Calculated properties

PET-OMat-S (machine-learned potential) gives CdIn2Zr5 (space group I4/mmm) a wavenumber of the lowest-lying optical phonon at the Brillouin zone centre (negative if imaginary) of 88.49 1/cm.
DFT-r2SCAN gives a free-standing 2D crystal of ZnCl2 (biaxial strain ε_∥ = +1.5%) a wavenumber of the lowest-lying optical phonon at the Brillouin zone centre (negative if imaginary) of 116.6 1/cm.
PET-MAD-S 1.6 (machine-learned potential) predicts that ordered Mo0.5W0.5O3 (space group P4mm) (-1% (001) biaxial strain) has a wavenumber of the lowest-lying optical phonon at the Brillouin zone centre (negative if imaginary) of -127.6 1/cm.
PET-OMat-S+D3(BJ) (machine-learned potential) gives Ga6TeSe2S3 (space group P3m1) a wavenumber of the lowest-lying optical phonon at the Brillouin zone centre (negative if imaginary) of 15.79 1/cm.
SevenNet-l3i5 (machine-learned potential) predicts that Co3Ni5Al4 (space group P3m1) has a wavenumber of the lowest-lying optical phonon at the Brillouin zone centre (negative if imaginary) of 76.14 1/cm.
DFT-PBEsol gives Sr2AuAsO6 (space group C2/m) a wavenumber of the lowest-lying optical phonon at the Brillouin zone centre (negative if imaginary) of 117.8 1/cm, a direction-averaged optical dielectric constant of 5.429 and a static refractive index n(0) averaged over directions of 2.330.
MACE-MPA-0 (machine-learned potential) gives TiVNiSi3 (space group Amm2) a wavenumber of the lowest-lying optical phonon at the Brillouin zone centre (negative if imaginary) of 125.6 1/cm.
PET-OMat-S (machine-learned potential) gives Mn7MgS4Se4 (space group P3m1) (remark: not the ground state) a wavenumber of the lowest-lying optical phonon at the Brillouin zone centre (negative if imaginary) of 22.65 1/cm.
DFT-PBEsol gives ordered CuIn0.5Al0.5O2 (space group P2/m) (at 3 GPa) a wavenumber of the lowest-lying optical phonon at the Brillouin zone centre (negative if imaginary) of 54.00 1/cm.
PET-MAD-S 1.6 (machine-learned potential) gives CdHgSTe (space group P3m1) (+1.5% biaxial strain in the (11-20) plane) a wavenumber of the lowest-lying optical phonon at the Brillouin zone centre (negative if imaginary) of 29.87 1/cm.
PET-OMat-S (machine-learned potential) predicts that Ni5PdPtCo (space group P4/mmm) has a wavenumber of the lowest-lying optical phonon at the Brillouin zone centre (negative if imaginary) of 110.5 1/cm.
rVV10 gives GaBNSb (space group Cmm2) a wavenumber of the lowest-lying optical phonon at the Brillouin zone centre (negative if imaginary) of -89.11 1/cm.
PET-OMat-S (machine-learned potential) gives Sn5SrTe6 (space group C2/m) a wavenumber of the lowest-lying optical phonon at the Brillouin zone centre (negative if imaginary) of -34.63 1/cm.
Stillinger-Weber (force field) predicts that Cd2Zn3S2Te3 (space group R3m) has a wavenumber of the lowest-lying optical phonon at the Brillouin zone centre (negative if imaginary) of 36.53 1/cm.
DFT-HSE06 predicts that AlTaNi2 (space group P4/mmm) has a wavenumber of the lowest-lying optical phonon at the Brillouin zone centre (negative if imaginary) of 139.2 1/cm.
PET-OMat-S (machine-learned potential) gives AlNiIrCu (space group Pmmm) a wavenumber of the lowest-lying optical phonon at the Brillouin zone centre (negative if imaginary) of 71.67 1/cm.
DFT-r2SCAN gives Ni3FeS4 (space group P-43m) (remark: doubtful) a wavenumber of the lowest-lying optical phonon at the Brillouin zone centre (negative if imaginary) of 119.8 1/cm.
DFT (LDA) gives LaAsO3 (space group R3m) (remark: doubtful: it relaxed to a cell whose proportions differ from the given one's by over 8%) a wavenumber of the lowest-lying optical phonon at the Brillouin zone centre (negative if imaginary) of 110.5 1/cm, a direction-averaged optical dielectric constant of 3.609, a static refractive index n(0) averaged over directions of 1.900 and a signed birefringence (n_ε − n_ω) of -0.081.
PET-OMat-S (machine-learned potential) predicts that Nb3Co2Mo2 (space group R-3m) has a wavenumber of the lowest-lying optical phonon at the Brillouin zone centre (negative if imaginary) of 122.2 1/cm.
MACE-MPA-0 (machine-learned potential) gives Ag3Na3As2 (space group R-3m) a wavenumber of the lowest-lying optical phonon at the Brillouin zone centre (negative if imaginary) of 51.87 1/cm.
DFT-PBEsol predicts that ordered Mg0.5Zn0.5O (space group R3m) has a wavenumber of the lowest-lying optical phonon at the Brillouin zone centre (negative if imaginary) of 72.48 1/cm, a direction-averaged optical dielectric constant of 3.942 and a static refractive index n(0) averaged over directions of 1.985.
PET-MAD-S 1.6 (machine-learned potential) gives AlGa4PAs4 (space group R3m) a wavenumber of the lowest-lying optical phonon at the Brillouin zone centre (negative if imaginary) of 45.22 1/cm.
WC predicts that InScPo2 (space group P-3m1) has a wavenumber of the lowest-lying optical phonon at the Brillouin zone centre (negative if imaginary) of 51.69 1/cm.
PET-OMAD-S (machine-learned potential) gives Rh5PdTi2 (space group I4/mmm) a wavenumber of the lowest-lying optical phonon at the Brillouin zone centre (negative if imaginary) of 98.63 1/cm.
PET-MAD-S 1.6+D3(BJ) (machine-learned potential) gives C6H5N3OS (space group P21) (at 4 GPa) a wavenumber of the lowest-lying optical phonon at the Brillouin zone centre (negative if imaginary) of 42.29 1/cm.
r2SCAN+D3(BJ) gives C12H14Ru (space group P212121) (at 1.5 GPa) a wavenumber of the lowest-lying optical phonon at the Brillouin zone centre (negative if imaginary) of 38.85 1/cm.
PET-MAD-S 1.6 (machine-learned potential) gives Ba3Si2Ge2 (space group Immm) a wavenumber of the lowest-lying optical phonon at the Brillouin zone centre (negative if imaginary) of -71.16 1/cm.
MACE-MPA-0 (machine-learned potential) gives CrV2ZrC4 (space group R3m) a wavenumber of the lowest-lying optical phonon at the Brillouin zone centre (negative if imaginary) of 106.6 1/cm.
MACE-MPA-0 (machine-learned potential) predicts that In2Cu9Ge (space group P4/mmm) has a wavenumber of the lowest-lying optical phonon at the Brillouin zone centre (negative if imaginary) of 64.82 1/cm.
PET-OMAD-S (machine-learned potential) gives LuCu2Si (space group Cmcm) a wavenumber of the lowest-lying optical phonon at the Brillouin zone centre (negative if imaginary) of -64.64 1/cm.
SevenNet-l3i5 (machine-learned potential) gives VHfMo2N4 (space group R3m) a wavenumber of the lowest-lying optical phonon at the Brillouin zone centre (negative if imaginary) of -128.3 1/cm.
DFT-PBEsol predicts that SnGe2SSe2 (space group P3m1) has a wavenumber of the lowest-lying optical phonon at the Brillouin zone centre (negative if imaginary) of 24.09 1/cm.